Calculated properties

When the gas-phase protolysis BCl3 + CH3OH → BCl2OCH3 + HCl is calculated with PBE0-D3(BJ)//ωB97X-D3(BJ), the heat of reaction ΔH at 298 K is -63.2 kJ mol⁻¹.

When the gas-phase reaction Al(N(CH3)2)2(CH3) → AlH(N(CH3)2)(CH3) + CH3NCH2 is calculated with RPBE//PBE0-D3(BJ) (remark: the same calculation in ωB97M-V missed its lab check), the ΔH_rxn at 298 K is 122.3 kJ mol⁻¹.

We ran PBE0-D3(BJ) on the gas-phase reaction WO2I2 + NH3 → WO2I(NH2) + HI (remark: not checked against measurements) and found that its heat of reaction at 298 K (ΔH, negative if exothermic) is 32.7 kJ mol⁻¹ and its ΔS_rxn at 298 K and 1 bar is 2 J/(mol K).

We ran r2SCAN-D4//PBE0-D3(BJ) on the gas-phase reaction Al(N(CH3)2)2(dmap) → AlH(N(CH3)2)(dmap) + CH3NCH2 (dmap: 1-dimethylamino-2-propoxide) (remark: not checked against measurements) and found that its ΔH_rxn at 298 K is 166.0 kJ mol⁻¹.

We ran r2SCAN-D4//ωB97X-D3(BJ) (ωB97X-V for some structures) on the gas-phase ligand exchange Ru(Me-amd)2(CO)2 + BH3 → RuH(Me-amd)(CO)2 + BH2N(C(CH3)(NCH3))(CH3) (Me-amd: N,N'-dimethylacetamidinate) (remark: not checked against measurements) and found that its heat of reaction ΔH at 298 K is -83.9 kJ mol⁻¹.

We ran r2SCAN-D4//PBE0-D3(BJ) on the gas-phase reaction CF3CHO → CF3CO + H (remark: not checked against measurements) and found that its ΔH_rxn at 298 K is 369.2 kJ mol⁻¹.

When the gas-phase reaction SiH2Cl2 → SiHCl2 + H is calculated with optB88-vdW//PBE0-D3(BJ) (remark: not checked against measurements), the ΔH_rxn at 298 K is 367.7 kJ mol⁻¹.

When the gas-phase protolysis Ni(tmeda)Cl2 + HCOOH → Ni(tmeda)(HCOO)Cl + HCl (tmeda: tetramethylethylenediamine) is calculated with r2SCAN-D4//ωB97X-D3(BJ) (ωB97X-V for some structures) (remark: the same calculation in ωB97M-V missed its lab check on transition metals' reaction enthalpies), the heat of reaction ΔH at 298 K is 16.1 kJ mol⁻¹.

When the gas-phase reaction MoOF4 + Si(OCH3)(OSiH3)3 → MoO(OSi(OSiH3)3)F3 + CH3F (second reactant: a molecular model of a methoxy group; surface modeled: silica) is calculated with ωB97M-V//ωB97X-D3(BJ) (remark: not checked against measurements; the new group bends back onto the metal, which a surface may not allow), the heat of reaction ΔH at 298 K is -11.2 kJ mol⁻¹, the ΔrG(100 °C, 1 bar) is 5.3 kJ mol⁻¹, the ΔrG(200 °C, 1 bar) is 9.0 kJ mol⁻¹, the ΔrG(300 °C, 1 bar) is 12.6 kJ mol⁻¹ and the ΔrG(400 °C, 1 bar) is 16.2 kJ mol⁻¹.

We ran ωB97M(2)//PBE0-D3(BJ) on the gas-phase reaction SiF3N(CH3)2 → SiF3NCH3 + CH3 and found that its ΔH_rxn at 298 K is 379.4 kJ mol⁻¹.

We ran r2SCAN-D4//PBE0-D3(BJ) on the gas-phase reaction SiH3(NiPr2) → SiH3(NHiPr) + propene (remark: not checked against measurements) and found that its heat of reaction at 298 K (ΔH, negative if exothermic) is 62.2 kJ mol⁻¹.

When the homogeneous gas reaction MoOF4 + SiH4 → Mo(SiH3)(OH)F4 (addition route) is calculated with r2SCAN-D4//ωB97X-D3(BJ) (remark: not checked against measurements; a species has a lower, rearranged form), the heat of reaction ΔH at 298 K is 113.2 kJ mol⁻¹.

We ran r2SCAN-D4//PBE0-D3(BJ) on the gas-phase reaction AsH2(NEt2) → AsH2(NHEt) + C2H4 (remark: not checked against measurements) and found that its heat of reaction at 298 K (ΔH, negative if exothermic) is 76.5 kJ mol⁻¹.

When the gas-phase reaction Hf(NMe2)4 + HF → HfF(NMe2)3 + HNMe2 is calculated with CCSD(T)//PBE0-D3(BJ) (remark: not checked against measurements), the heat of reaction at 298 K (ΔH, negative if exothermic) is -114.2 kJ mol⁻¹.

We ran ωB97M-V//PBE0-D3(BJ) in PySCF on the gas-phase reaction Al(CH3CH(CH2)CH3)2Cl → AlH(CH3CH(CH2)CH3)Cl + CH3C(CH2)CH3 (remark: this method missed its lab check) and found that its ΔH_rxn at 298 K is 111.5 kJ mol⁻¹.

When the gas-phase reaction CH3C(O)OH + Si(OH)3(Si(OH)3) → SiH(OH)3 + Si(OH)3(OC(O)(CH3)) (second reactant: a molecular model of an oxygen vacancy, which is an Si-Si bond; surface modeled: silica) is calculated with r2SCAN-D4//ωB97X-D3(BJ) (remark: not checked against measurements), the heat of reaction ΔH at 298 K is -133.2 kJ mol⁻¹.

When the gas-phase reaction Rh(hfac)3 + NH3 → Rh(NH2)(hfac)2 + Hhfac (hfac: hexafluoroacetylacetonato) is calculated with ωB97M(2)//PBE0-D3(BJ) (remark: not checked against measurements), the heat of reaction at 298 K (ΔH, negative if exothermic) is 161.2 kJ mol⁻¹.

When the gas-phase conversion of ZrF4 to ZrF3I via protonolysis by HI with release of HF is calculated with PBE0-D3(BJ)//ωB97X-D3(BJ) (remark: the same calculation in ωB97M-V missed its lab check on transition metals' reaction enthalpies), the heat of reaction ΔH at 298 K is 32.9 kJ mol⁻¹.

When the gas-phase reaction SiF(CH3)3 → SiF(CH2)(CH3)2 + H is calculated with rev-vdW-DF2//PBE0-D3(BJ) (remark: not checked against measurements), the ΔH_rxn at 298 K is 424.6 kJ mol⁻¹.

When the gas-phase reaction TiCl3(NHEt) → TiCl3(NH2) + C2H4 is calculated with ωB97M(2)//PBE0-D3(BJ) (remark: not checked against measurements), the heat of reaction at 298 K (ΔH, negative if exothermic) is 88.8 kJ mol⁻¹.

We ran ωB97M-V//ωB97X-D3(BJ) on the gas-phase reaction Ru(dmbd)(CO)2 + Si(OH)(NH2)3 → RuH(OSi(NH2)3)(dmbd)(CO)2 (second reactant: a molecular model of a silanol on nitride; surface modeled: silicon nitride; dmbd: 2,3-dimethylbutadiene) (remark: not checked against measurements; the new group bends back onto the metal, which a surface may not allow; the path may end in a higher isomer of the product) and found that its heat of reaction ΔH at 298 K is -31.9 kJ mol⁻¹, its ΔrG(100 °C, 1 bar) is 46.1 kJ mol⁻¹, its ΔrG(200 °C, 1 bar) is 68.0 kJ mol⁻¹, its ΔrG(300 °C, 1 bar) is 89.8 kJ mol⁻¹ and its ΔrG(400 °C, 1 bar) is 111.7 kJ mol⁻¹.

We ran CCSD(T)//PBE0-D3(BJ) on the gas-phase reaction HfEt4 → HfHEt3 + C2H4 (remark: not checked against measurements) and found that its heat of reaction at 298 K (ΔH, negative if exothermic) is 122.8 kJ mol⁻¹.

We ran ωB97M-V//PBE0-D3(BJ) on the gas-phase reaction Mo((CH3)3CN)2Cl2 → Mo((CH3)3CN)2Cl + Cl (remark: not checked against measurements) and found that its ΔH_rxn at 298 K is 400.8 kJ mol⁻¹.

We ran ωB97M(2)//PBE0-D3(BJ) on the gas-phase reaction AlHMe2 + NH3 → AlHMe(NH2) + CH4 (remark: not checked against measurements) and found that its heat of reaction at 298 K (ΔH, negative if exothermic) is -102.9 kJ mol⁻¹.

We ran r2SCAN-D4//ωB97X-D3(BJ) (ωB97X-V for some structures) on the gas-phase oxidative addition Ru(PhEt) + Si2H6 → Ru(PhEt)(SiH3)2 (PhEt: ethylbenzene) (remark: the same calculation in ωB97M-V missed its lab check on transition metals' reaction enthalpies; a species has a lower, rearranged form; the bond is only partly broken in the product; a species is a high-lying triplet, not what would really form) and found that its heat of reaction ΔH at 298 K is -188.5 kJ mol⁻¹.

We ran rev-vdW-DF2//PBE0-D3(BJ) on the gas-phase reaction Al(Me-amd)I2 → Al(Me-amd)I + I (Me-amd: N,N'-dimethylacetamidinate) (remark: not checked against measurements) and found that its ΔH_rxn at 298 K is 338.5 kJ mol⁻¹.

We ran CCSD(T)//PBE0-D3(BJ) on the gas-phase reaction BF3 + H2S → BF2(SH) + HF (remark: not checked against measurements) and found that its heat of reaction at 298 K (ΔH, negative if exothermic) is 81.8 kJ mol⁻¹.

We ran r2SCAN-D4//PBE0-D3(BJ) on the gas-phase reaction Ga(nPr)3 → GaH(nPr)2 + propene (remark: not checked against measurements) and found that its heat of reaction at 298 K (ΔH, negative if exothermic) is 105.4 kJ mol⁻¹.

We ran r2SCAN-D4//PBE0-D3(BJ) on the gas-phase reaction Nb(CH3)3Cl2 → Nb(CH3)2Cl2 + CH3 (remark: not checked against measurements) and found that its ΔH_rxn at 298 K is 188.3 kJ mol⁻¹.

When the gas-phase reaction Co(iPr-amd)2 + NH3 → Co(NH2)(iPr-amd) + HiPr-amd (iPr-amd: N,N'-diisopropylacetamidinato) is calculated with ωB97M-V//PBE0-D3(BJ) (remark: not checked against measurements), the heat of reaction at 298 K (ΔH, negative if exothermic) is 99.9 kJ mol⁻¹, the Gibbs energy change on reaction at 298 K and 1 bar is 83 kJ mol⁻¹, the Gibbs energy change on reaction at 500 K and 1 bar is 68 kJ mol⁻¹ and the Gibbs energy change on reaction at 700 K and 1 bar is 53 kJ mol⁻¹.

We ran CCSD(T)//PBE0-D3(BJ) on the gas-phase reaction BiBr3 + NH3 → BiBr2(NH2) + HBr (remark: not checked against measurements) and found that its heat of reaction at 298 K (ΔH, negative if exothermic) is 97.8 kJ mol⁻¹.

We ran CCSD(T)//PBE0-D3(BJ) on the gas-phase reaction MoO2F → MoOF + O (remark: not checked against measurements) and found that its ΔH_rxn at 298 K is 605.4 kJ mol⁻¹.